compound  space group  system  functional  remark  result
Y₂Ru₂O₇  #227  copper in an interstitial position  r²SCAN  may include the filling of a band  binding energy of one added Cu atom -2.79 eV
InZr₄N₃  #194  copper in an interstitial position  r²SCAN  -  binding energy of one added Cu atom -1.50 eV; volume that one added Cu atom takes up 8.1 Å³; change of the cell's net moment with one Cu atom added 0.00 μB